| formula | space group | theory | result |
|---|---|---|---|
| BaSi6 | No. 63 | r²SCAN | high-energy cut-off of the phonon spectrum 51 meV |
| alpha-thorium tetrachloride | - | r2SCAN+rVV10 | maximum phonon wavenumber 299 cm^-1; mean phonon frequency 163 cm^-1; Debye temperature from the mean phonon frequency 313 K; width of the largest phonon bandgap 8 cm^-1; vibrational energy at 0 K 30.4 meV per atom; specific isochoric heat capacity c_v at T = 298 K 0.314 kJ/(kg K) |
| In3AsS3 | Cm | HSE06 + spin-orbit coupling | S_undoped(900 K) with DOS scattering -675 μV K⁻¹ |
| Mg2In | No. 189 | r²SCAN | ⟨v_F²⟩^(1/2) 0.99 ×10⁶ m/s; logarithmic moment ω_ln of the Eliashberg function 11 meV; Allen–Dynes root-mean-square phonon frequency ω_2 16 meV; λ⟨(ħω)²⟩ 100 meV²; λ-weighted median phonon energy 9.5 meV; high-energy cut-off of the phonon spectrum 30 meV |